Relaxed structures from a DFT study of HCOO adsorbed on Ir(211) precovered with 1.8 CH2CHCH2 per nm²

They can include metastable forms and reference structures, such as a clean host or a free molecule. Learned potentials proposed many of the starting structures, and made any amorphous part.

A slab (C7H11Ir72O2), relaxed in rev-vdW-DF2 with the first 36 atoms held:
92
Lattice="10.5678 0 0 -2.1136 10.3543 0 0 0 25" pbc="T T F"
Ir 9.511 0.863 6
Ir 7.397 2.589 6
Ir 5.284 4.314 6
Ir 3.17 6.04 6
Ir 1.057 7.766 6
Ir -1.057 9.492 6
Ir 3.523 0 6.788
Ir 1.409 1.726 6.788
Ir -0.705 3.451 6.788
Ir 7.75 5.177 6.788
Ir 5.636 6.903 6.788
Ir 3.523 8.629 6.788
Ir 5.988 0.863 7.575
Ir 3.875 2.589 7.575
Ir 1.761 4.314 7.575
Ir -0.352 6.04 7.575
Ir 8.102 7.766 7.575
Ir 5.988 9.492 7.575
Ir 0 0 8.363
Ir 8.454 1.726 8.363
Ir 6.341 3.451 8.363
Ir 4.227 5.177 8.363
Ir 2.114 6.903 8.363
Ir 0 8.629 8.363
Ir 2.466 0.863 9.151
Ir 0.352 2.589 9.151
Ir 8.806 4.314 9.151
Ir 6.693 6.04 9.151
Ir 4.579 7.766 9.151
Ir 2.466 9.492 9.151
Ir 7.045 0 9.938
Ir 4.932 1.726 9.938
Ir 2.818 3.451 9.938
Ir 0.705 5.177 9.938
Ir -1.409 6.903 9.938
Ir 7.045 8.629 9.938
Ir 9.494 0.839 10.715
Ir 7.382 2.569 10.714
Ir 5.265 4.295 10.709
Ir 3.151 6.021 10.715
Ir 1.036 7.744 10.722
Ir -1.074 9.469 10.714
Ir 1.396 1.71 11.455
Ir 9.846 3.438 11.459
Ir 7.736 5.16 11.46
Ir 5.621 6.885 11.456
Ir 3.509 8.615 11.456
Ir 1.392 10.335 11.459
Ir 6.005 0.872 12.276
Ir 3.905 2.599 12.295
Ir 1.762 4.337 12.27
Ir -0.344 6.047 12.327
Ir 8.11 7.769 12.3
Ir 6 9.501 12.315
Ir 0.019 0.016 13.127
Ir 8.465 1.74 13.12
Ir 6.344 3.463 13.12
Ir 4.234 5.19 13.122
Ir 2.128 6.915 13.129
Ir 0.009 8.644 13.13
Ir 2.455 0.862 13.778
Ir 0.338 2.57 13.764
Ir 8.779 4.295 13.771
Ir 6.671 6.02 13.769
Ir 4.562 7.754 13.772
Ir 2.451 9.473 13.766
Ir 2.746 3.392 14.529
Ir 9.108 6.853 14.538
Ir 7 8.582 14.534
Ir 4.864 1.672 14.553
Ir 0.666 5.116 14.577
Ir 4.902 10.293 14.554
H 8.186 1.601 16.332
C 7.557 0.709 16.444
H 6.156 3.087 16.434
C 2.923 4.252 16.436
C 5.494 2.211 16.482
H 3.924 4.692 16.541
C 1.825 5.232 16.475
H 2.09 6.292 16.549
C 6.144 0.923 16.605
O 9.088 7.209 16.588
O 7.293 8.594 16.598
C 0.475 4.839 16.709
H 0.273 3.79 16.949
H 5.556 0.113 17.046
H 5.898 10.259 17.027
H 4.621 2.357 17.123
H 2.776 3.406 17.128
H -0.224 5.56 17.128
C 8.227 7.945 17.156
H 8.3 8.031 18.254

A slab (C7H11Ir72O2), relaxed in rev-vdW-DF2 with the first 36 atoms held:
92
Lattice="10.5678 0 0 -2.1136 10.3543 0 0 0 25" pbc="T T F"
Ir 9.511 0.863 6
Ir 7.397 2.589 6
Ir 5.284 4.314 6
Ir 3.17 6.04 6
Ir 1.057 7.766 6
Ir -1.057 9.492 6
Ir 3.523 0 6.788
Ir 1.409 1.726 6.788
Ir -0.705 3.451 6.788
Ir 7.75 5.177 6.788
Ir 5.636 6.903 6.788
Ir 3.523 8.629 6.788
Ir 5.988 0.863 7.575
Ir 3.875 2.589 7.575
Ir 1.761 4.314 7.575
Ir -0.352 6.04 7.575
Ir 8.102 7.766 7.575
Ir 5.988 9.492 7.575
Ir 0 0 8.363
Ir 8.454 1.726 8.363
Ir 6.341 3.451 8.363
Ir 4.227 5.177 8.363
Ir 2.114 6.903 8.363
Ir 0 8.629 8.363
Ir 2.466 0.863 9.151
Ir 0.352 2.589 9.151
Ir 8.806 4.314 9.151
Ir 6.693 6.04 9.151
Ir 4.579 7.766 9.151
Ir 2.466 9.492 9.151
Ir 7.045 0 9.938
Ir 4.932 1.726 9.938
Ir 2.818 3.451 9.938
Ir 0.705 5.177 9.938
Ir -1.409 6.903 9.938
Ir 7.045 8.629 9.938
Ir 9.494 0.842 10.712
Ir 7.382 2.563 10.715
Ir 5.266 4.294 10.714
Ir 3.149 6.019 10.717
Ir 1.042 7.744 10.715
Ir -1.075 9.472 10.714
Ir 1.395 1.711 11.461
Ir 9.855 3.433 11.46
Ir 7.736 5.158 11.453
Ir 5.618 6.883 11.456
Ir 3.512 8.614 11.455
Ir 1.394 10.336 11.456
Ir 6.001 0.874 12.319
Ir 3.889 2.604 12.279
Ir 1.765 4.328 12.33
Ir -0.338 6.055 12.271
Ir 8.102 7.794 12.29
Ir 5.993 9.494 12.295
Ir 0.008 0.011 13.127
Ir 8.472 1.737 13.131
Ir 6.351 3.465 13.116
Ir 4.234 5.195 13.112
Ir 2.123 6.923 13.135
Ir 0.01 8.635 13.121
Ir 2.454 0.85 13.77
Ir 0.346 2.554 13.776
Ir 8.787 4.292 13.759
Ir 6.693 6.031 13.769
Ir 4.562 7.744 13.767
Ir 2.451 9.477 13.773
Ir 9.101 6.815 14.52
Ir 7.013 8.569 14.534
Ir 4.892 10.298 14.54
Ir 4.899 1.646 14.552
Ir 2.787 3.419 14.559
Ir 0.635 5.122 14.586
H 4.397 4.888 16.169
H 6.172 3.155 16.369
C 3.607 4.152 16.363
C -0.724 7.157 16.449
C 5.417 2.363 16.457
C 0.409 6.213 16.524
H -0.439 8.213 16.546
C 4.045 2.794 16.592
O 6.994 8.853 16.591
O 5.226 10.282 16.599
C 0.205 4.809 16.678
H 1.408 6.632 16.693
H -0.817 4.446 16.826
H 2.817 4.53 17.016
H 5.733 1.517 17.075
H 3.352 2.112 17.093
H 8.996 6.911 17.11
H 0.966 4.192 17.156
C 6.142 9.603 17.154
H 6.205 9.674 18.254

A slab (C7H11Ir72O2), relaxed in rev-vdW-DF2 with the first 36 atoms held:
92
Lattice="10.5678 0 0 -2.1136 10.3543 0 0 0 25" pbc="T T F"
Ir 9.511 0.863 6
Ir 7.397 2.589 6
Ir 5.284 4.314 6
Ir 3.17 6.04 6
Ir 1.057 7.766 6
Ir -1.057 9.492 6
Ir 3.523 0 6.788
Ir 1.409 1.726 6.788
Ir -0.705 3.451 6.788
Ir 7.75 5.177 6.788
Ir 5.636 6.903 6.788
Ir 3.523 8.629 6.788
Ir 5.988 0.863 7.575
Ir 3.875 2.589 7.575
Ir 1.761 4.314 7.575
Ir -0.352 6.04 7.575
Ir 8.102 7.766 7.575
Ir 5.988 9.492 7.575
Ir 0 0 8.363
Ir 8.454 1.726 8.363
Ir 6.341 3.451 8.363
Ir 4.227 5.177 8.363
Ir 2.114 6.903 8.363
Ir 0 8.629 8.363
Ir 2.466 0.863 9.151
Ir 0.352 2.589 9.151
Ir 8.806 4.314 9.151
Ir 6.693 6.04 9.151
Ir 4.579 7.766 9.151
Ir 2.466 9.492 9.151
Ir 7.045 0 9.938
Ir 4.932 1.726 9.938
Ir 2.818 3.451 9.938
Ir 0.705 5.177 9.938
Ir -1.409 6.903 9.938
Ir 7.045 8.629 9.938
Ir 9.493 0.839 10.722
Ir 7.383 2.567 10.715
Ir 5.269 4.296 10.706
Ir 3.152 6.022 10.715
Ir 1.037 7.743 10.722
Ir -1.075 9.469 10.717
Ir 1.394 1.707 11.457
Ir 9.849 3.439 11.459
Ir 7.737 5.159 11.459
Ir 5.621 6.886 11.459
Ir 3.514 8.612 11.459
Ir 1.394 10.336 11.457
Ir 6.006 0.868 12.271
Ir 3.895 2.613 12.273
Ir 1.764 4.332 12.271
Ir -0.344 6.046 12.326
Ir 8.108 7.773 12.305
Ir 5.993 9.501 12.326
Ir 0.015 0.018 13.128
Ir 8.463 1.743 13.132
Ir 6.344 3.46 13.119
Ir 4.235 5.181 13.119
Ir 2.129 6.914 13.132
Ir 0.015 8.646 13.128
Ir 2.469 0.867 13.777
Ir 0.336 2.573 13.768
Ir 8.781 4.295 13.772
Ir 6.676 6.018 13.772
Ir 4.566 7.735 13.772
Ir 2.453 9.471 13.767
Ir 4.876 1.646 14.528
Ir 2.753 3.379 14.528
Ir 9.116 6.852 14.539
Ir 7.005 8.576 14.538
Ir 0.671 5.12 14.581
Ir 4.88 10.308 14.58
C 5.629 2.018 16.446
C 6.827 1.163 16.47
H 7.801 1.665 16.512
C 2.974 4.167 16.454
C 1.916 5.189 16.466
H 2.235 6.237 16.486
H 5.843 3.09 16.552
H 3.988 4.571 16.571
O -1.401 7.282 16.575
O 7.412 8.716 16.574
C 0.547 4.886 16.72
C 4.656 10.115 16.716
H 0.283 3.858 16.991
H 3.689 9.67 16.972
H 4.829 1.692 17.131
H 2.791 3.319 17.134
H -0.095 5.661 17.137
C 8.354 8.079 17.131
H 5.528 9.616 17.137
H 8.481 8.234 18.216

A slab (C7H11Ir72O2), relaxed in rev-vdW-DF2 with the first 36 atoms held:
92
Lattice="10.5678 0 0 -2.1136 10.3543 0 0 0 25" pbc="T T F"
Ir 9.511 0.863 6
Ir 7.397 2.589 6
Ir 5.284 4.314 6
Ir 3.17 6.04 6
Ir 1.057 7.766 6
Ir -1.057 9.492 6
Ir 3.523 0 6.788
Ir 1.409 1.726 6.788
Ir -0.705 3.451 6.788
Ir 7.75 5.177 6.788
Ir 5.636 6.903 6.788
Ir 3.523 8.629 6.788
Ir 5.988 0.863 7.575
Ir 3.875 2.589 7.575
Ir 1.761 4.314 7.575
Ir -0.352 6.04 7.575
Ir 8.102 7.766 7.575
Ir 5.988 9.492 7.575
Ir 0 0 8.363
Ir 8.454 1.726 8.363
Ir 6.341 3.451 8.363
Ir 4.227 5.177 8.363
Ir 2.114 6.903 8.363
Ir 0 8.629 8.363
Ir 2.466 0.863 9.151
Ir 0.352 2.589 9.151
Ir 8.806 4.314 9.151
Ir 6.693 6.04 9.151
Ir 4.579 7.766 9.151
Ir 2.466 9.492 9.151
Ir 7.045 0 9.938
Ir 4.932 1.726 9.938
Ir 2.818 3.451 9.938
Ir 0.705 5.177 9.938
Ir -1.409 6.903 9.938
Ir 7.045 8.629 9.938
Ir 9.493 0.839 10.722
Ir 7.383 2.567 10.715
Ir 5.269 4.296 10.706
Ir 3.152 6.022 10.715
Ir 1.037 7.743 10.722
Ir -1.075 9.469 10.717
Ir 1.394 1.707 11.457
Ir 9.849 3.439 11.459
Ir 7.737 5.159 11.459
Ir 5.62 6.887 11.459
Ir 3.514 8.612 11.459
Ir 1.394 10.336 11.457
Ir 6.006 0.869 12.271
Ir 3.895 2.613 12.272
Ir 1.763 4.333 12.271
Ir -0.344 6.046 12.326
Ir 8.108 7.774 12.305
Ir 5.993 9.501 12.326
Ir 0.014 0.018 13.128
Ir 8.463 1.743 13.132
Ir 6.343 3.46 13.119
Ir 4.235 5.182 13.119
Ir 2.129 6.915 13.132
Ir 0.015 8.646 13.128
Ir 2.469 0.867 13.777
Ir 0.335 2.571 13.767
Ir 8.78 4.295 13.772
Ir 6.675 6.019 13.772
Ir 4.565 7.737 13.772
Ir 2.453 9.472 13.768
Ir 4.874 1.648 14.528
Ir 2.752 3.382 14.527
Ir 9.116 6.852 14.538
Ir 7.005 8.576 14.539
Ir 0.67 5.117 14.58
Ir 4.883 10.31 14.581
C 2.967 4.197 16.444
C 6.819 1.186 16.466
H 7.785 1.704 16.49
C 5.61 2.023 16.451
H 3.974 4.623 16.548
C 1.888 5.198 16.47
H 2.183 6.253 16.511
H 5.808 3.097 16.564
O -1.397 7.279 16.574
O 7.414 8.712 16.575
C 0.526 4.858 16.717
C 4.675 10.138 16.72
H 0.286 3.821 16.973
H 3.718 9.679 16.989
H 4.815 1.68 17.133
H 2.812 3.349 17.131
H -0.138 5.612 17.138
C 8.357 8.075 17.131
H 5.559 9.659 17.138
H 8.485 8.23 18.216
